compound & symmetry & system & theory & remark & result \\
\hline
ordered Ta$_{0.75}$Nb$_{0.25}$W & P4/mmm & - & DFT-HSE06 & - & lowest optical phonon frequency at Γ (imaginary shown as negative) 43.44 cm⁻¹ \\
In2NAs & R3m & - & DFT-r2SCAN & - & lowest optical phonon frequency at Γ (imaginary shown as negative) 54.49 cm⁻¹ \\
Ag6InSb & P-6m2 & - & DFT-PBEsol & - & lowest optical phonon frequency at Γ (imaginary shown as negative) 65.90 cm⁻¹; e-ph resistivity at room temperature (I ∥ ab) 12.72 uOhm cm; 300 K lattice-scattering resistivity along c 10.22 uOhm cm; electron-phonon coupling parameter 0.309; 300 K electron mean free path 12.71 nm \\
Cd1 Hf2 Mg2 O8 Zn1 & Imm2 & in the unit cell of Mg$_{2}$ZnCdPt$_{2}$O$_{8}$ & DFT-r2SCAN & - & lowest optical phonon frequency at Γ (imaginary shown as negative) 69.67 cm⁻¹ \\
Br1 F2 Rb1 & R$\bar{3}$m & (0001)-plane biaxial strain: -2.25% & r²SCAN+D3(BJ) & - & lowest optical phonon frequency at Γ (imaginary shown as negative) 74.54 cm⁻¹; mean high-frequency relative permittivity 2.147; n$_{∞}$ (orientational average) 1.465; double refraction (n$_{e}$ − n$_{o}$) 0.207 \\
MgAgBi & P63mc & - & DFT-PBEsol & - & lowest optical phonon frequency at Γ (imaginary shown as negative) 32.37 cm⁻¹ \\
Ta2MoN3 & R32 & - & DFT-PBEsol & - & lowest optical phonon frequency at Γ (imaginary shown as negative) 201.8 cm⁻¹ \\
ordered In$_{0.4}$Sc$_{0.6}$N & C2/m & in the unit cell of Y$_{2}$Sc$_{3}$N$_{5}$ & DFT-PBEsol & - & lowest optical phonon frequency at Γ (imaginary shown as negative) 112.1 cm⁻¹ \\
ZrMoS$_{4}$ (zirconium molybdenum sulfide) & Pmmn & - & GFN1-xTB (tight binding) & doubtful: it relaxed to a cell whose proportions differ from the given one's by over 8% & lowest optical phonon frequency at Γ (imaginary shown as negative) 24.69 cm⁻¹ \\
ordered Si$_{0.5}$Ge$_{0.5}$O$_{2}$ & P1 & (100)-plane biaxial strain: +1% & DFT-PBEsol & - & lowest optical phonon frequency at Γ (imaginary shown as negative) 59.96 cm⁻¹; mean high-frequency relative permittivity 2.768; n$_{∞}$ (orientational average) 1.664 \\
lead dichloride & P2$_{1}$/m & (100)-plane biaxial strain: +1% & DFT-PBEsol & - & lowest optical phonon frequency at Γ (imaginary shown as negative) 40.19 cm⁻¹ \\
Ba2LaNbO6 & I4/m & - & DFT-HSE06 & - & lowest optical phonon frequency at Γ (imaginary shown as negative) -52.42 cm⁻¹ \\
xenon & P6$_{3}$/mmc & at a pressure of 3 GPa & PET-MAD-S 1.6+D3(BJ) (machine-learned potential) & - & lowest optical phonon frequency at Γ (imaginary shown as negative) 40.02 cm⁻¹ \\
SrCr2C2 & I4/mmm & +0.5% biaxial strain in the (001) plane & PET-OMat-S (machine-learned potential) & - & lowest optical phonon frequency at Γ (imaginary shown as negative) -39.38 cm⁻¹ \\
Ca4ZnO5 & I4 & - & DFT-r2SCAN & - & lowest optical phonon frequency at Γ (imaginary shown as negative) 102.6 cm⁻¹ \\
alpha-SnSe & Pnma & -1.6% uniaxial strain along [100] & rVV10 & - & lowest optical phonon frequency at Γ (imaginary shown as negative) 27.81 cm⁻¹ \\